compound; space group; system; theory; remark; result
ordered ScIn0.5Al0.5O3; P-6m2, No. 187; at 16 GPa; DFT-PBE; -; computed energy band gap 3.17 eV
InAl2P2Sb; P3m1, No. 156; -; DFT-PBE; -; "transverse elastic wave velocity in the polycrystal 2.966 km s⁻¹; elastic Debye temperature θD 333.4 K"
YHf2Ta; Pmm2, No. 25; -0.8% biaxial strain in the (001) plane; DFT-PBE; -; "lattice constant a 3.141 Å; lattice constant b 5.015 Å; c-axis length 5.810 Å; crystallographic density Dx 11.38 g cm⁻³; average nearest-neighbor distance 3.050 Å; min. Y–1NN distance 3.141 Å"
Ba2BiNbO6; Amm2, No. 38; -; r2SCAN+rVV10; doubtful; conduction-band effective mass 5.77 m_e
InB3N4; Pmm2; -; PBE+D3(BJ); -; volume per atom 11.0 Å³ per atom
FeNbAs2Cl2; P-6m2, No. 187; spins ferromagnetic; DFT-PBEsol; -; "N(E) within ~0.4 eV of EF 0.547 states/eV per atom; spin polarization around the Fermi energy 7.58 %; highest spin moment of any atom 0.313 μ_B"
KCu3MnS4; P-43m; -; DFT-PBEsol; -; "lattice constant a 5.664 Å; crystallographic density Dx 3.774 g cm⁻³; average nearest-neighbor distance 2.291 Å"
Ba3WS6; Fm-3m, No. 225; at 3 GPa; DFT-r2SCAN; -; volume per atom 27.6 Å³ per atom
TiSnS2Se2; C2/m, No. 12; +1% uniaxial strain along [010]; vdW-DF; -; volume per atom 26.2 Å³ per atom
ordered Si0.5Ge2.5N4; Pm, No. 6; -2% biaxial strain in the (010) plane; PBE+D3(BJ); -; computed energy band gap 2.79 eV
MnFe2Al; I4/mmm, No. 139; -; DFT-PBEsol; -; volume per atom 11.0 Å³ per atom
TaMoN; P4/nmm, No. 129; -; DFT-PBE; -; N(E) within ~0.2 eV of EF 0.258 states/eV per atom
ScMnBC; P4mm, No. 99; -; MACE-MPA-0 (machine-learned potential); without LO-TO splitting; highest-frequency Γ mode without LO–TO splitting 1169 cm-1
BaMoP2O8; C2/m; +1.6% biaxial strain in the (001) plane, other dimensions held; DFT-PBE; doubtful; "N(E) within ~0.4 eV of EF 0.227 states/eV per atom; spin polarization around the Fermi energy 99.66 %"
Be3CS; P3m1, No. 156; -; PBE+D3(BJ); without LO-TO splitting; highest-frequency Γ mode without LO–TO splitting 745 cm-1
Al2AsBi; P3m1, No. 156; -; DFT-PBE; doubtful; "C44 22.44 GPa; VRH Poisson's ratio 0.283; speed of sound (longitudinal, polycrystalline) 4.079 km s⁻¹; transverse elastic wave velocity in the polycrystal 2.243 km s⁻¹; elastic Debye temperature θD 244.9 K"
ordered Ge0.5Si0.5O2; P312, No. 149; -; DFT-r2SCAN; -; computed energy band gap 5.00 eV
ordered MoSe1.5Te0.5; P-3m1, No. 164; P-3m1 order with 6% unlike pairs; PET-OMat-S+D3(BJ) (machine-learned potential); -; formation energy per atom -0.56 eV/atom
Rb2Se3; Cmc21; -1.5% uniaxial strain along [010]; HSE06@PBE; -; computed smallest valence-to-conduction band gap at the same k-point 1.412 eV
V2CN; P4/mmm; -1.6% biaxial strain in the (110) plane; DFT-PBEsol; -; "N(E) within ~0.2 eV of EF 0.638 states/eV per atom; mean magnitude of the group velocity on the Fermi surface 4.667 10⁵ m/s"
SrPbTi2O6; I-42m, No. 121; -; DFT-PBE; -; lowest q = 0 optical phonon frequency ν_opt (minus sign if imaginary) -161.2 cm-1
Sr2HfSnO6; P4/m, No. 83; -; MACE-MPA-0 (machine-learned potential); -; volume per atom 13.8 Å³ per atom
ScInAlN3; Imm2; -; DFT-PBE; -; volume per atom 11.1 Å³ per atom
ordered SrHf0.5Zr0.5O3; P21/c, No. 14; -; DFT-r2SCAN; -; "lattice constant a 8.188 Å; lattice constant b 5.780 Å; c-axis length 5.809 Å; crystallographic density Dx 6.534 g cm⁻³; average nearest-neighbor distance 2.173 Å; β angle of the conventional unit cell 90.04 deg"
PtNiGe2; Pmc21, No. 26; +1.2% uniaxial strain along [010]; DFT-r2SCAN; -; computed energy band gap 0.00 eV
TiNbRu4NiAl3; Amm2; -; LDA (VWN); -; N(E) within ~0.2 eV of EF 0.424 states/eV per atom
Ca2Mg2HfScGe4; Amm2, No. 38; +0.8% biaxial strain in the (001) plane; PBEsol+SOC; -; N(E) within ~0.2 eV of EF 0.363 states/eV per atom
Fe5Si3; P63/mcm; +1% biaxial strain in the (0001) plane; CHGNet 0.3.0 (machine-learned potential); -; "strain energy per atom 1.544 meV/atom; avg. in-plane stress (+ = tension) 2.170 GPa"
TiPtP2Cl2; P2/m, No. 10; -; DFT-PBE; -; formation energy per atom -0.36 eV/atom
Ga2CS; R3m, No. 160; -; DFT-PBEsol; -; lowest q = 0 optical phonon frequency ν_opt (minus sign if imaginary) 100.7 cm-1
ZrV4N5; Immm, No. 71; -1.2% uniaxial strain along [100]; DFT-r2SCAN; doubtful; strain energy per atom 1.850 meV/atom
AgBiO2; R-3m, No. 166; +1.5% biaxial strain in the (0001) plane; PBE+D3(BJ); -; "hole effective mass (harmonic mean over directions) 1.511 m_e; strain energy per atom 2.686 meV/atom; avg. in-plane stress (+ = tension) 1.534 GPa"